## magnesium palladium platinum oxide MgPd2PtO6 (Cmmm), aluminum incorporated on the magnesium sublattice
HSE results
E(0/+1) - E_VBM: 0.47 eV
donor ionization energy (0/+1): 0.02 eV

## CdC4N2H4Cl2 (C2/m), carbon vacancy
DD-RSH-CAM results
E(+1/+2) - E_VBM: 1.15 eV
E_CBM - E(+1/+2): 4.58 eV
E(0/+1) - E_VBM: 2.97 eV
donor ionization energy (0/+1): 2.76 eV
acceptor ionization energy (-1/0): 4.39 eV
E_CBM - E(-1/0): 1.34 eV

## CuGaTeS (Cc), hydrogen at an interstitial site
HSE results
E(-1/+1) - E_VBM: 0.93 eV
E_CBM - E(-1/+1): 0.70 eV

## BiScO3 (C2/c), Sc on Bi's site
r2SCAN with HSE06 band edges results
remark: further charges may be stable
E(-2/0) - E_VBM: 3.53 eV
E_CBM - E(-2/0): 0.36 eV

## Zn2Si2AsP3 (C2), carbon incorporated on the arsenic sublattice
r2SCAN with HSE06 band edges results
acceptor ionization energy (-1/0): 0.04 eV
E_CBM - E(-1/0): 1.86 eV

## Ba3Nb2O2(PO4)4 (P-1), interstitial H
HSE results
E(0/+1) - E_VBM: 3.40 eV
donor ionization energy (0/+1): 1.50 eV

## monoclinic hafnium dioxide, pair made of tin incorporated on the hafnium sublattice and calcium incorporated on the hafnium sublattice
PBE0 results
remark: the host may rearrange around Ca_Hf–Sn_Hf(0)
E(-2/0) - E_VBM: 1.71 eV

## h-boron nitride (P63/mmc), pair made of beryllium incorporated on the boron sublattice and beryllium incorporated on the boron sublattice
r²SCAN results
E(0/+1) - E_VBM: -0.21 eV
acceptor ionization energy (-1/0): 0.61 eV
E(-2/-1) - E_VBM: 1.87 eV